Calculated properties

Formula  Space group  Case  Theory  Remark  Result
reaction of H3O⁺(aq) with the SiCN model cluster Si(NH2)3-N(CH3)2 that hydrolyzes the Si–N bond  -  3 additional explicit water molecules, 1 M etchant, associative pathway, not the lowest path found  r2SCAN-D4/SMD//B3LYP-D4  this method missed its lab check; ωB97M-V's Si-N barriers are far below those from measured etch rates  activation free energy at 25 °C (largest rise from the reactants or any earlier minimum) 37.2 kJ/mol
non-crystalline In-Ga oxide of metal composition In:Ga = 1:5  -  Ga atom (with a share of the trapped electrons; neighbours O at 1.86, 1.88 and 1.89 Å; nearest metal Ga at 2.56 Å; 1.65 Å from the defect) at an O vacancy (charge 0; the missing O was bonded to 4 Ga; nearest metals Ga at 1.3 Å, Ga at 1.6 Å, Ga at 2.3 Å, Ga at 2.3 Å and Ga at 3.4 Å)  LAK on r2SCAN geometries  such values missed their lab check; a learned potential made the glass  ⁷¹Ga quadrupole coupling constant (C_Q) 10.2 MHz; EFG asymmetry parameter η 0.52
Sn(NMe2)4 adsorbed on Si0.5Ge0.5(100)-(2×1), with one Cl on each dimer atom  -  0.82 intact molecules per nm²  r2SCAN+rVV10  not checked against measurements; the gap nearly closes, so it's sensitive to the cell and method; one random arrangement of the alloy  E_slab+ads − E_slab − E_ads,free -0.60 eV
amorphous TiO2 with 4.1×10¹⁴ OH/cm²  -  reaction C5H7O2* + H2O → Hacac + OH* at a full inhibitor layer of acetylacetone (enol) (bound by Hacac + OH* → C5H7O2* + H2O; 2.0 per nm²), 1.46 nm² periodic slab model  r2SCAN+rVV10  this method missed its lab check on layers' densities and losses; one patch of a glass that a learned potential made  activation energy from the adsorbed state 0.69 eV; ETS − E(separated reactants) 0.01 eV; adsorbed-product state energy with respect to the isolated reactants -0.05 eV; reaction energy from the separated reactants to the separated products 0.82 eV; desorption energy E_des of the gas-phase product 0.87 eV
monoclinic HfO2  P21/c  P on Hf's site, net spin 0 μB at charge +1 and 1 μB at charge 0, in a metastable form at charge 0  DD-r2SCAN  one charge is never the lowest (negative U); from an extrapolated curve; such values missed their lab check  structural relaxation energy of the q = 0 state from the atomic positions of the q = +1 state 1.21 eV; Huang–Rhys factor S for relaxation in charge state 0 from the geometry of charge state +1 39
hydroxylated rutile SnO2(110), with 4.7 terminal OH and 4.7 bridging OH per nm², after replacing 4.7 OH per nm² by F  -  in-plane supercell area: 1.29 nm2  rev-vdW-DF2//r2SCAN+rVV10  sensitive to the slab's thickness  vacuum-level shift ΔE_vac from the unmodified surface, with the slab-interior potential as reference 1.12 eV
non-crystalline In-Zn oxide of metal composition In:Zn = 1:2  -  O atom (neighbours Zn at 1.92 Å (which has 4 O), In at 2.02 Å (4 O), In at 2.05 Å (5 O); 2.64 Å from the defect) at an O vacancy holding one H (charge +1; as H on metal; the missing O was bonded to 3 In and 1 Zn; nearest metals Zn at 2.1 Å, In at 2.1 Å, In at 2.6 Å, In at 3.1 Å and In at 3.2 Å)  LAK on r2SCAN geometries  such values missed their lab check; a learned potential made the glass  NQCC C_Q for ¹⁷O 4.79 MHz; EFG asymmetry parameter η 0.20
gas-phase dissociative electron attachment e⁻ + SnMe3(SiCl3) → SnMe2(SiCl3)⁻ + CH3  -  -  B2GP-PLYP-D3(BJ)//ωB97X-D3(BJ)  not checked against measurements  thermochemical reaction threshold ΔE(0 K) 0.25 eV
pair of neutral Ti and Ga atoms in vacuum  -  spin-polarized (unrestricted), lowest state found  scalar-relativistic Hartree-Fock  unlike r2SCAN's  twice the total spin projection (2S_z) at 1.2 Å 5; twice the total spin projection (2S_z) at 1.5 Å 5; twice the total spin projection (2S_z) at 1.6 Å 5
C dangling bond (backed by three C, a C on a Si site of the top layer) with added OH near the interface of SiO2 on the polar faces of 4H-SiC (model 4)  -  1.1 Å into the 4H-SiC from its (0001) silicon-face interface with SiO2 (interface 1)  HSE06  one site in one model; the site was built around H, so may be tight; a lower structure may be missing; not checked against measurements  passivation reaction energy (negative if exothermic) exchanging atoms with O2 molecules and H2 molecules (Fermi level at mid-gap of 4H-SiC) -3.29 eV; passivation reaction energy (negative if exothermic) from H2O, releasing 1/2 H2 (Fermi level at mid-gap of 4H-SiC) -0.68 eV
the aqueous cleavage of the Si-Si bond of SiF-Si at a corner of a ten-atom cage cut from silicon and capped with H, as on a (111) face (a cluster model of silicon) by OH⁻  -  3 further explicit waters, etchant at 1 mol/L, associative path  ωB97M-V/SMD//B3LYP-D4  this method missed its lab check  relative Gibbs energy of the pre-reactive complex (25 °C, separated reactants as zero) 31.1 kJ/mol; activation free energy from the separated reactants to the first transition state (Si–O bond formation) at 25 °C 49.0 kJ/mol; Gibbs free energy at 25 °C of adduct intermediate Int1 referenced to the infinitely separated reactants -20.7 kJ/mol; ΔG(IM2) relative to isolated reactants (bond cleaved, new group on central atom, T = 25 °C) -6.8 kJ/mol; Gibbs free energy of TS3 (H transfer) relative to the separated reactants at 25 °C 9.9 kJ/mol; product-complex free energy at 25 °C, referenced to the free reactants -91.3 kJ/mol
pair of neutral Zr and Sn atoms in vacuum  -  vs. Ecm, classical scattering on the repulsive part of V(r), lowest state found  scalar-relativistic LDA  not checked against measurements  momentum-transfer cross section at 100 eV 5.28 Å²; momentum-transfer cross section at 300 eV 3.31 Å²; momentum-transfer cross section at 1000 eV 1.85 Å²; momentum-transfer cross section at 3000 eV 0.991 Å²